Computed values

According to r²SCAN, HfO2 in P42/nmc (remark: doubtful) has a mean lattice thermal conductivity at 300 K of 3.926 W/(m K), a lattice thermal conductivity across the c axis at 300 K of 4.203 W/(m K), a lattice thermal conductivity along the c axis at 300 K of 3.372 W/(m K) and a mean lattice thermal conductivity at 300 K with a single isotope of each element of 3.929 W/(m K). In the lab, HfO2 (monoclinic, P21/c) shows a thermal conductivity of 1.14 W/(m K). In the lab, HfO2 (phase not stated) shows a thermal conductivity of 1.14 W/(m K) (298 to 698 K).
According to PET-OMat-S (machine-learned potential), In3As2Sb in P63mc (remark: metallic, and in good metals electrons carry most of the heat; the lattice part leaves out scattering by electrons, so may be too high) has a mean lattice thermal conductivity at 300 K of 7.289 W/(m K), a lattice thermal conductivity across the c axis at 300 K of 7.876 W/(m K), a lattice thermal conductivity along the c axis at 300 K of 6.117 W/(m K) and a mean lattice thermal conductivity at 300 K with a single isotope of each element of 7.309 W/(m K).